{"compound": "Ga1 La1 Sn1", "space_group": "P3m1", "method": "r2SCAN", "transmittance of daylight through a film 10 nm thick [%]": 22, "plasmonic quality −ε1/ε2 at 633 nm": 0.00, "reflectance at 633 nm [%]": 48, "contrast of the reflectance between polarisations at 633 nm [points]": 2}
{"compound": "laitakarite (Bi4Se3)", "method": "r²SCAN+rVV10", "transmittance of daylight through a film 10 nm thick [%]": 17, "plasmonic quality −ε1/ε2 at 633 nm": 0.00, "reflectance at 633 nm [%]": 49, "contrast of the reflectance between polarisations at 633 nm [points]": 4}